Calculated properties

ZrMn$_4$Si$_2$ (P4$_2$/mnm), (110)-oriented surface / DFT (r2SCAN) / surface energy: 1.99 J/m2
FeTaO$_4$ (iron orthotantalate) (I4$_1$/a) / DFT (r2SCAN) / net moment: 0.00 μB/atom
SrSn$_2$Se$_5$ (Pccn) / r2SCAN+rVV10 / volume: 27.5 Å³/atom
CaScTe2 (P63/mmc) / hybrid DFT (HSE06) / calculated band gap: 0.00 eV
Ni$_{11}$Ir (P$\bar{3}$m1) / DFT (r2SCAN) / bulk modulus: 227 GPa
CaFeN2 (P21/c) / DFT (r2SCAN) / net moment: 0.00 μB/atom
MnCoB (Pmma) / DFT (r2SCAN) / net moment: 1.32 μB/atom
La$_2$Cr$_2$B$_3$ (C2/m) / DFT (r2SCAN) / density: 5.55 g/cm³ / energy above competing phases: 92 meV/atom / cohesive energy: 5.03 eV/atom / states at Fermi level: 0.55 per eV per atom
InGa$_3$N$_4$ (I$\bar{4}$2m), light: 520, lifetime: 1, gap: HSE06, bands: semilocal / AMSET (on r2SCAN's bands) / mobility of electrons in the cell: 2361.5 cm²/(V s) / mobility of holes in the cell: 106.8 cm²/(V s)
TlInO3 (R-3) / DFT (r2SCAN) / bulk modulus: 151 GPa
SrCo2GeO6 (Pnma) / r2SCAN+U / volume: 10.3 Å³/atom
Mn$_2$TiWO$_6$ (P1) / hybrid DFT (HSE06) / largest atomic moment: 4.14 μB / magnetisation: 0.00 T / lead of parallel spins over the best other order: -44 meV per magnetic atom
Ba$_3$SrCu$_2$Se$_4$ (P1), non-spin-polarized / DFT (r2SCAN) / density: 5.09 g/cm³ / cohesive energy: 4.43 eV/atom / states at Fermi level: 0.059 per eV per atom
chalcopyrite-type NaPN$_2$ / hybrid DFT (HSE06) / calculated least direct gap: 6.32 eV
Na$_5$Cd$_2$InZr$_2$O$_{10}$ (C2/m) / hybrid DFT (HSE06) / calculated band gap: 4.12 eV
pyrochlore Ca$_2$Ru$_2$O$_7$ / DFT (r2SCAN) / gain of the lowest order found, collinear or not, over the try's own: 0.0 meV per magnetic atom / gain of a non-collinear order with the crystal held: 0.0 meV per magnetic atom / gain of a non-collinear order over the lowest collinear one: 0.0 meV per magnetic atom / gain of a non-coplanar order over the lowest flat or collinear one: 0.0 meV per magnetic atom / lead of the lowest order, collinear or not, over parallel spins: 134 meV per magnetic atom / magnetisation with spins free to turn: 0.00 T